- ordered PbS0.5Se0.5 (R-3m), neutral selenium-site vacancy, 28-site supercell, all Δμ = 0 relative to the elemental phases: DFT (LDA) (remark: doubtful: it includes the strain energy of another functional's geometry) energy of formation 2.54 eV
- Sb2Se3, neutral antimony-site vacancy (3-fold site) in a sheet, 30-atom host supercell, Se-rich regime: SevenNet-0 (machine-learned potential) energy of formation 0.37 eV
- HfSiC2 (R3m), neutral silicon-site vacancy, 28-site supercell, all Δμ = 0 relative to the elemental phases: DFT-PBE energy of formation 6.44 eV
- ordered W0.25Mo0.75S1.5Se0.5 (Cm), neutral sulfur-site vacancy (site 3 of 6), 24-site supercell, all Δμ = 0 relative to the elemental phases: optB86b-vdW (remark: doubtful: it includes the strain energy of another functional's geometry) energy of formation 3.24 eV
- ScCdInO4 (R3m), neutral scandium antisite on the cadmium site, 49-site supercell, all Δμ = 0 relative to the elemental phases: DFT-PBEsol energy of formation -5.46 eV
- Bi6TeSe5 (P3m1), neutral selenium-site vacancy (site 2 of 5), 36-site supercell, all Δμ = 0 relative to the elemental phases: DFT (LDA) (remark: doubtful: it includes the strain energy of another functional's geometry) energy of formation 1.98 eV
- ordered W0.5Mo0.5Se1.5Te0.5 (P3m1), neutral lithium at an interstitial site, 24-site supercell, all Δμ = 0 relative to the elemental phases: DFT-PBEsol (remark: doubtful: it includes the strain energy of another functional's geometry) energy of formation -0.06 eV
- LaTe3, neutral lanthanum-site vacancy in a sheet, 32-atom host supercell, Te-rich regime: DFT-PBEsol energy of formation 1.99 eV
- ordered PtGe0.5Si0.5 (P4mm), neutral germanium antisite on the platinum site (next to 4 Ge and 2 Si), 32-site supercell, all Δμ = 0 relative to the elemental phases: RPBE (remark: doubtful: it includes the strain energy of another functional's geometry) energy of formation 3.88 eV
- TiNbCN (R3m), neutral N vacancy, 28-atom cell, from the pure elements: DFT-PBEsol energy of formation 2.12 eV
- ZnAl2O4 spinel, neutral lithium at an interstitial site, 28-site supercell, all Δμ = 0 relative to the elemental phases: DFT-PBEsol (remark: doubtful: it includes the strain energy of another functional's geometry) energy of formation 3.22 eV
- W3MoSe4Te4 (Pm), neutral Te vacancy (site 1 of 4), 24-atom cell, from the pure elements: DFT (LDA) (remark: doubtful: it includes the strain energy of another functional's geometry) energy of formation 2.99 eV
- ordered GeS0.25Se0.25Te0.5 (Pm), neutral selenium antisite on the tellurium site (site 1 of 2), 32-atom supercell, -1.5% in-plane biaxial strain, (010)-oriented in the ordered crystal's frame, pure-element reservoirs: PET-OMat-S (machine-learned potential) energy of formation -0.40 eV
- PtCuAl4 (I422), neutral aluminum antisite on the copper site, 24-site supercell, all Δμ = 0 relative to the elemental phases: DFT-PBEsol (remark: doubtful: it includes the strain energy of another functional's geometry) energy of formation 0.47 eV
- Bi2Sb2Se3Te3 (Cm), neutral Se vacancy (site 2 of 3), 30-atom cell, from the pure elements: PET-OMAD-S (machine-learned potential) (remark: doubtful: it includes the strain energy of another functional's geometry) energy of formation 2.06 eV
- TiVO4 (P1), neutral V-on-Ti antisite, 36-atom cell, from the pure elements: DFT-PBEsol energy of formation 1.93 eV
- KBi2 (Fd-3m), neutral oxygen at an interstitial site, 24-atom host supercell, Bi-rich regime: DFT-PBE (remark: doubtful: the k-mesh, or the interpolation on it, may be too coarse) energy of formation -1.23 eV
- TaNbO5 (Pm), neutral oxygen-site vacancy (site 5 of 5), 28-site supercell, all Δμ = 0 relative to the elemental phases: SevenNet-0 (machine-learned potential) energy of formation 4.74 eV
- 2H-AgCoO2 (P63/mmc), neutral oxygen-site vacancy, 32-site supercell, all Δμ = 0 relative to the elemental phases: r²SCAN+rVV10 energy of formation 3.85 eV
- ordered GeS0.25Se0.75, neutral germanium-site vacancy (next to 2 S and 3 Se) in a sheet, 32-site supercell, all Δμ = 0 relative to the elemental phases: PET-OMat-S (machine-learned potential) (remark: doubtful: it relaxed to a cell whose proportions differ from the given one's by over 8%) energy of formation 1.00 eV
- GeSi2N4 (R3m), neutral nitrogen-site vacancy (site 3 of 4), 28-site supercell, all Δμ = 0 relative to the elemental phases: DFT-PBE energy of formation 4.84 eV
- KAlF4 (P4/mbm), neutral K vacancy, 24-atom cell, from the pure elements: PBE+D3 (remark: doubtful: it includes the strain energy of another functional's geometry) energy of formation 6.99 eV
- BiSb3SeTe5 (Cm), neutral Sb-on-Te antisite (site 3 of 5), 30-atom cell, from the pure elements: PBE+D4 (remark: doubtful: it includes the strain energy of another functional's geometry) energy of formation 0.89 eV
- tetragonal perovskite BaTiO3, neutral barium-site vacancy, 30-site supercell, all Δμ = 0 relative to the elemental phases: DFT-PBEsol energy of formation 9.18 eV
- YB4 (P4/mbm), neutral Y vacancy, 40-atom cell, Y-rich: DFT-PBEsol (remark: doubtful: it includes the strain energy of another functional's geometry) energy of formation 5.06 eV
- delafossite CuGaO2 (R-3m), neutral Cu vacancy, 28-atom cell, from the pure elements: DFT-r2SCAN energy of formation 1.20 eV
- Mg2SnS3 (Immm), neutral tin-site vacancy, 30-site supercell, all Δμ = 0 relative to the elemental phases: DFT-PBE (remark: doubtful: it includes the strain energy of another functional's geometry) energy of formation -0.03 eV
- WSiC2 (P3m1), neutral silicon antisite on the tungsten site (site 2 of 3), 48-site supercell, all Δμ = 0 relative to the elemental phases: DFT-PBE energy of formation -0.61 eV
- ordered Hf0.5Ti0.5Si2 (Amm2), neutral titanium-site vacancy, 30-site supercell, all Δμ = 0 relative to the elemental phases: DFT-r2SCAN (remark: doubtful: it includes the strain energy of another functional's geometry) energy of formation 2.77 eV
- GeSe2 (I-42d), neutral selenium-site vacancy, 24-atom host supercell, Ge-rich regime: DFT-PBE energy of formation 0.87 eV
- Co3Al8 (C2/m), neutral aluminum-site vacancy (site 4 of 4), 33-atom host supercell, Co-rich regime: DFT-PBE (remark: doubtful: it includes the strain energy of another functional's geometry) energy of formation -0.38 eV
- NbMoN2 (Pmm2), neutral niobium antisite on the molybdenum site, 32-site supercell, all Δμ = 0 relative to the elemental phases: DFT-PBEsol (remark: doubtful: it includes the strain energy of another functional's geometry) energy of formation -1.61 eV